DFT results

At the HSE06 level, Zn$_{0.67}$Mg$_{0.33}$O:Se (wurtzite, 4.17% of anion sites substituted) (stress-free, one quasi-random Zn32Mg16O46Se2 cell) (remark: not checked against measurements) shows a longitudinal acoustic velocity along c (open circuit) of 6.65 km/s.